{"compound": "orthorhombic Zr₂TaGe₆", "space_group": "#21", "method": "AM05", "remark": "doubtful: it includes the strain energy of another functional's geometry", "ΔH_f [eV per atom]": -0.54}
{"compound": "cubic manganese ditelluride (MnTe₂)", "space_group": "#227", "method": "rev-vdW-DF2", "ΔH_f [eV per atom]": -0.18, "measured": "MnTe2 (Pa-3): formation enthalpy = -125.6 kJ/mol"}
{"compound": "Sc6ZrNb", "space_group": "Pmm2", "method": "DFT-PBEsol", "ΔH_f [eV per atom]": 0.05}
{"compound": "tetragonal V₂CoIrSi₂", "space_group": "#115", "method": "DFT-PBEsol", "ΔH_f [eV per atom]": -0.60}
{"compound": "hexagonal Y₂TiCu₆", "space_group": "#191", "method": "PET-OMat-S (machine-learned potential)", "ΔH_f [eV per atom]": -0.10}
{"compound": "NiPt6In", "space_group": "P4/mmm", "method": "DFT-PBEsol", "ΔH_f [eV per atom]": -0.19}
{"compound": "Ta5W2", "space_group": "C2/m", "method": "DFT-HSE06", "ΔH_f [eV per atom]": -0.08}
{"compound": "tetragonal WCo₃Ni₄", "space_group": "#139", "method": "DFT-r2SCAN", "remark": "doubtful: it includes the strain energy of another functional's geometry", "ΔH_f [eV per atom]": 0.04}
{"compound": "hexagonal BeAl₂P₂", "space_group": "#194", "method": "DFT-PBEsol", "ΔH_f [eV per atom]": -0.08}
{"compound": "cubic VRe", "space_group": "#221", "method": "DFT-HSE06", "remark": "doubtful: it includes the strain energy of another functional's geometry", "ΔH_f [eV per atom]": -0.54}
{"compound": "Ge7S2Se2Te3", "space_group": "R-3m", "method": "MACE-MPA-0 (machine-learned potential)", "ΔH_f [eV per atom]": -0.15}
{"compound": "orthorhombic Nb₂CoNi₃", "space_group": "#65", "method": "DFT-PBEsol", "ΔH_f [eV per atom]": -0.16}
{"compound": "monoclinic LuBiSi₂O₇", "space_group": "#5", "method": "DFT-r2SCAN", "ΔH_f [eV per atom]": -2.91}
{"compound": "monoclinic Hg₂Sn₂TeSSe₂", "space_group": "#8", "method": "SevenNet-l3i5 (machine-learned potential)", "remark": "doubtful: it includes the strain energy of another functional's geometry", "ΔH_f [eV per atom]": -0.18}
{"compound": "trigonal Zr₂NbSe₃Te₃", "space_group": "#156", "method": "r²SCAN+rVV10", "ΔH_f [eV per atom]": -1.09}
{"compound": "tetragonal Hf₃Fe₂Ni", "space_group": "#139", "system": "I4/mmm ordered phase, 67% dissimilar pairs", "method": "DFT-HSE06", "remark": "doubtful: it includes the strain energy of another functional's geometry", "ΔH_f [eV per atom]": 0.01}
{"compound": "Cu2RhAl3", "space_group": "P4/mmm", "method": "DFT-r2SCAN", "ΔH_f [eV per atom]": -0.54}
{"compound": "Ru9Ni", "space_group": "P-6m2", "method": "DFT-HSE06", "remark": "doubtful: it includes the strain energy of another functional's geometry", "ΔH_f [eV per atom]": 0.05}
{"compound": "trigonal KLi₂LaBi₂", "space_group": "#164", "method": "PET-OMAD-S (machine-learned potential)", "ΔH_f [eV per atom]": -0.70}
{"compound": "monoclinic IrSnS₄", "space_group": "#10", "method": "MACE-MPA-0 (machine-learned potential)", "remark": "doubtful: it includes the strain energy of another functional's geometry", "ΔH_f [eV per atom]": -0.33}
{"compound": "orthorhombic BaZn₂O₃", "space_group": "#71", "method": "vdW-DF-cx", "ΔH_f [eV per atom]": -2.05}
{"compound": "hexagonal Hf₅BSn₃", "space_group": "#193", "method": "DFT-r2SCAN", "ΔH_f [eV per atom]": -0.59}
{"compound": "hexagonal Hf₄AlC₂Se", "space_group": "#187", "method": "PET-MAD-S 1.6 (machine-learned potential)", "ΔH_f [eV per atom]": -1.05}
{"compound": "zinc-blende ZnPo", "method": "DFT-r2SCAN", "ΔH_f [eV per atom]": -0.31}